* AlAs8Ga7 [F-43m], F incorporated on the As sublattice, ordered alloy, 16e site, 1 Al + 3 Ga neighbours at a mean 2.45 Å: hybrid DFT (HSE06) r_min(F–Al), charge state q = +2 1.73 Å, off-center distance of the F dopant, charge state +2 0.64 Å, r_min(F–Al), charge state q = 0 1.79 Å, off-center distance of the F dopant, charge state 0 1.21 Å